r2SCAN+rVV10 run on C10H12O2S4W [P-1] finished: hole effective mass at 11° from [111] = 1.3 m_0, effective mass of holes at 16° to the b-axis = 2.4 m_0, mh at 17° to [100] = 20 m_0
r2SCAN+rVV10 run on KBiSnS3 [P21/m] finished: mh* (4° from c) = 0.73 m_0, mh* along b = 1.7 m_0, hole effective mass mh* at 4° from the (100) normal = 11 m_0
DFT-r2SCAN run on monoclinic GeO2 finished: mh* (5° from c) = 1.8 m_0, mh* along b = 3.3 m_0, hole effective mass mh* at 5° from the (100) normal = 5.9 m_0
r2SCAN+rVV10 run on C8H12N2O3 [P21] finished: mh* along b = 3.3 m_0, hole effective mass at 18° from [10−1] = 4.7 m_0, hole effective mass at 11° from [101] = 8.8 m_0
DFT-r2SCAN run on LaAmZr2O7 [Imma] finished: hole effective mass along the a axis = 2.0 m_0
r2SCAN+rVV10 run on C12H16B2Mg [P21/c] finished: valence-band hole effective mass at an angle of 2° to the reciprocal axis c* = 4.0 m_0, mh at 2° to [100] = 7.5 m_0, mh* along b = 12 m_0
DFT-r2SCAN run on ordered Mg0.5Zn0.5WN2 [P-3m1] finished: mh (∥ ab) = 0.51 m_0, m*h,∥c = 0.81 m_0
DFT-r2SCAN run on Li2PbHgF8 [C2/m] finished: hole effective mass along the a axis = 1.2 m_0, effective hole mass along the ab-plane normal = 10 m_0
r2SCAN+rVV10 run on PaBr4F [I4/m] finished: mh (∥ ab) = 3.7 m_0, m*h,∥c = 6.5 m_0
r2SCAN+rVV10 run on C26H18Cl6N2O2 [P-1] finished: mh at 2° to [100] = 1.2 m_0, hole effective mass at 11° from [01−1] = 28 m_0
r2SCAN+rVV10 run on Cu2HgI4 [P-42m] finished: mh (∥ ab) = 1.1 m_0, m*h,∥c = 1.4 m_0
r2SCAN+rVV10 run on PdSeO3 [C2/m] finished: hole effective mass along the a axis = 0.90 m_0, mh* along b = 3.6 m_0, effective hole mass along the ab-plane normal = 37 m_0
DFT-r2SCAN run on Tl2NiPu3O12 [C2/m] finished: valence-band hole effective mass at an angle of 25° to the reciprocal axis c* = 2.1 m_0, mh* along b = 5.0 m_0, hole effective mass at 4° from [10−1] = 8.4 m_0
DFT-r2SCAN run on Ac2MgH8 [Imm2] finished: m*h,∥c = 0.38 m_0, hole effective mass along the a axis = 0.72 m_0, mh* along b = 0.87 m_0
DFT-r2SCAN run on Bi2WO6 [P42/mnm] finished: mh (∥ ab) = 1.9 m_0, m*h,∥c = 0.22 m_0
DFT-r2SCAN run on CdSb-type ZnSb finished: m*h,∥c = 0.12 m_0, hole effective mass along the a axis = 0.25 m_0, mh* along b = 0.51 m_0 [measured: hole mass = 0.53 m_e (orthorhombic)]